Computed values

According to GGA-PBE, a (10-11)-oriented AgAl surface in R-3m (10.2 Å slab) (remark: doubtful) has an average DOS within approximately ±0.2 eV of the Fermi level of 0.291 states/eV per atom.
At the GGA-PBEsol level, a (100)-oriented In<sub>2</sub>AlNSb<sub>2</sub> surface in I-4m2 (6.2 Å slab) shows an average DOS within approximately ±0.2 eV of the Fermi level of 0.196 states/eV per atom.
At the rVV10 level, a (001)-cut slab of FeSb<sub>2</sub> (thickness: approx. 8 Å) shows an average DOS within approximately ±0.2 eV of the Fermi level of 0.959 states/eV per atom, a spin polarization around the Fermi energy of -33.29 % and a maximum local spin moment of 2.232 Bohr magnetons.
At the r²SCAN level, Hf<sub>4</sub>N<sub>3</sub> in R3m shows an average DOS within approximately ±0.2 eV of the Fermi level of 0.584 states/eV per atom.
According to r²SCAN+rVV10, EuB<sub>6</sub> in Pm-3m (remark: doubtful) has an average DOS within approximately ±0.2 eV of the Fermi level of 0.275 states/eV per atom and a spin polarization around the Fermi energy of 83.65 %.
At the PW91 level, a (110)-oriented TiCoCuAl surface in P4mm (9.9 Å slab) shows an average DOS within approximately ±0.2 eV of the Fermi level of 0.778 states/eV per atom.
According to r²SCAN, a (010)-oriented Ti<sub>2</sub>SiGe surface in P-6m2 (7.0 Å slab) has an average DOS within approximately ±0.2 eV of the Fermi level of 0.931 states/eV per atom.
According to GGA-PBEsol, a (10-10)-oriented Hf<sub>2</sub>ZrC<sub>3</sub> surface in P-3m1 (8.5 Å slab) has an average DOS within approximately ±0.2 eV of the Fermi level of 0.632 states/eV per atom.